DFT results

| crystal | system | functional | remark | relative energy of the final state (zero: separated neutral site and H2 gas molecule) [eV] |
|---|---|---|---|---|
| regular silicon-oxygen bond near the interface of amorphous HfO2 on amorphous SiO2 | 1.3 Å into the amorphous SiO2 from interface 1, total charge 0, reaction: Si-O + H2 → Si-H + H-O | r²SCAN+rVV10 | one path at one site in one model; the products have a lower arrangement; not checked against measurements | 2.89 |